{"compound": "intermetallic VAu4", "space_group": "I4/mmm", "method": "PBEsol", "electronic density of states near the Fermi level (within about 0.2 eV) [states/eV per atom]": 0.630}
{"compound": "Sc2InGa3N6", "space_group": "Pm", "method": "PBEsol", "remark": "doubtful", "harmonic average of the effective mass of holes over crystal directions [m_e]": 0.852}
{"compound": "CsCl-type cobalt monosilicide", "space_group": "Pm-3m", "system": "+2.25% shear strain between [001] and [110]", "method": "PET-OMat-S (machine-learned potential)", "lowest ω_opt(Γ) (< 0 if imaginary) [1/cm]": 241.6}
{"compound": "D022 NbNi3", "method": "r²SCAN", "basal-plane ρλ [10⁻¹⁶ Ω m²]": 11.85, "ρλ along the c-axis [10⁻¹⁶ Ω m²]": 17.85}
{"compound": "intermetallic RuPdNi2", "space_group": "P4/mmm", "system": "on the lattice of MnPdNi2", "method": "PBEsol", "lowest ω_opt(Γ) (< 0 if imaginary) [1/cm]": 152.8}
{"compound": "ordered AlTe0.25Se0.5S0.25", "space_group": "Pm", "method": "HSE06+D3(BJ)", "volume per atom [Å3/atom]": 24.7}
{"compound": "HfTi2Os3Al6", "space_group": "Imm2", "method": "PBEsol", "volume per atom [Å3/atom]": 14.7}
{"compound": "GeSi2", "space_group": "I41/amd", "method": "r²SCAN", "ΔH_f [eV atom⁻¹]": 0.01}
{"compound": "AuIn3As2Te2", "space_group": "P-4m2", "method": "PBEsol", "polycrystalline shear modulus in the Voigt-Reuss-Hill approximation [GPa]": 18.64, "Young's modulus (Voigt–Reuss–Hill average) [GPa]": 50.01, "C11 [GPa]": 78.92, "C12 [GPa]": 33.72, "C13 [GPa]": 44.41, "C33 [GPa]": 69.33}
{"compound": "intermetallic V2Al3", "space_group": "P-1", "method": "HISS", "calculated band gap [eV]": 0.00}
{"compound": "Y3ZrO (yttrium zirconium oxide)", "space_group": "Pm-3m", "method": "HSE06", "remark": "doubtful: it includes the strain energy of another functional's geometry", "ΔH_f [eV atom⁻¹]": -1.08}
{"compound": "CuC2NH2Br", "space_group": "P-1", "system": "+1.2% biaxial strain in the (010) plane", "method": "HSE06+D3(BJ)", "calculated minimum vertical band gap [eV]": 2.472}